First-principles data

| Crystal | Space group | System | Theory | Remark | Energy of substitution [eV] |
|---|---|---|---|---|---|
| ordered Cd<sub>0.5</sub>Hg<sub>0.5</sub>Te | P3m1, No. 156 | Ga at the Hg position (Ga<sub>Hg</sub>), 1/9 substitution | PET-MAD-S 1.6 (machine-learned potential) | - | -0.47 |
| Ti | Fm-3m, No. 225 | substitutional Mn atom (Mn<sub>Ti</sub>), 1/27 substitution | PBEsol | - | 0.40 |
| Mg<sub>6</sub>As<sub>2</sub>BiSb | Fmm2, No. 42 | Ge at the As position (Ge<sub>As</sub>), 1/10 substitution | PET-OMat-S+D3(BJ) (machine-learned potential) | - | 1.08 |
| HfZr<sub>2</sub>CN<sub>2</sub> | P3m1, No. 156 | Sn at the Zr position (Sn<sub>Zr</sub>) (next to 6 N), 1/8 substitution | PET-OMat-S (machine-learned potential) | - | 5.96 |
| VIr<sub>3</sub> | I4/mmm, No. 139 | Au at the Ir position (Au<sub>Ir</sub>) (site 2 of 2), 1/24 substitution | LDA | doubtful: it includes the strain energy of another functional's geometry | 1.13 |
| Zr2Ge2PCl | P4mm | Sn substituting for Ge, 1 in 8 | revPBE | doubtful: it includes the strain energy of another functional's geometry | 0.86 |
| ordered Ta<sub>0.25</sub>Nb<sub>0.75</sub>P | C2, No. 5 | Pb at the P position (Pb<sub>P</sub>) (site 3 of 3), 1/16 substitution | PBEsol | - | 4.71 |
| Chevrel-phase Mo<sub>6</sub>SnS<sub>8</sub> | - | Br at the S position (Br<sub>S</sub>) (3-fold site), 1/16 substitution | LDA | doubtful: it includes the strain energy of another functional's geometry | 0.27 |